Simulation summary

crystal, symmetry, system, functional, remark, ionization potential (IP) [eV]
monoclinic SnSiGe2 (100), "C2/m, No. 12", "6.8 Å film, hydrogen-capped", LDA, -, 4.50
Ga2SeS, P63mc, "sheet, 4 layers", PBE+D3(BJ), doubtful, 4.95
monoclinic InGa2AlP4 (010), "Cm, No. 8", 3.9 Å film, PBEsol, -, 5.79
monoclinic Bi2Sb2Se3Te3, "Cm, No. 8", "2D sheet, 1 layer", PBE+D3(BJ), doubtful, 5.53